compound	space group	case	functional	calculated direct band gap [eV]
SnSiO4	P-421m	(100) surface, 6.7 Å film	HSE06@PBE	3.752